Calculated properties

PBEsol+U predicts that BaPbTiSnO6 (Pmmm) (remark: doubtful: the cell and its end members may not have kept one structure) has an energy of mixing from Ba2TiSnO6 and Pb2TiSnO6 in the P4/mmm structure of 1.043 meV/atom.